Calculated properties

rVV10 run on HgI2Cl in P1, substitutional Te impurity at the I site (Te_I) (site 3 of 4), site fraction 1/16 (remark: doubtful) finished: calculated maximum gap around the Fermi energy = 0.818 eV
HSE06 run on Mg2AgInSe4 in Cm, substitutional Cu impurity at the Ag site (Cu_Ag), site fraction 1/4 finished: calculated maximum gap around the Fermi energy = 1.061 eV, calculated HOMO-LUMO energy gap ΔEHL = 1.061 eV
r²SCAN run on ordered Sc0.75Ga0.25N in C2/m, substitutional Ge impurity at the Ga site (Ge_Ga), site fraction 1/4 finished: calculated maximum gap around the Fermi energy = 0.990 eV, calculated HOMO-LUMO energy gap ΔEHL = 0.000 eV
r²SCAN run on ordered Hg0.4Zn0.6S0.8Se0.2 in I-4m2, neutral Zn on the Hg site (Zn_Hg), cell size N_atoms = 30 finished: calculated maximum gap around the Fermi energy = 1.154 eV, calculated HOMO-LUMO energy gap ΔEHL = 1.154 eV
GGA-PBEsol run on AlCl3, Pb substituting for Al in a sheet, 1 in 8 finished: calculated maximum gap around the Fermi energy = 4.109 eV, calculated HOMO-LUMO energy gap ΔEHL = 0.114 eV
GGA-PBEsol run on 4H-ZnS, substitutional Te impurity at the S site (Te_S) (site 1 of 2), site fraction 1/16 finished: calculated maximum gap around the Fermi energy = 1.622 eV, calculated HOMO-LUMO energy gap ΔEHL = 1.622 eV; vs measured: undoped ZnS (4H, P63mc): band gap = 3.85 eV
HSE06 run on KHgC3N3S3 in P21/m finished: calculated maximum gap around the Fermi energy = 3.277 eV, calculated HOMO-LUMO energy gap ΔEHL = 3.277 eV
r²SCAN run on wolframite InNbO4, substitutional Si impurity at the In site (Si_In), site fraction 1/4 finished: calculated maximum gap around the Fermi energy = 3.208 eV, calculated HOMO-LUMO energy gap ΔEHL = 0.120 eV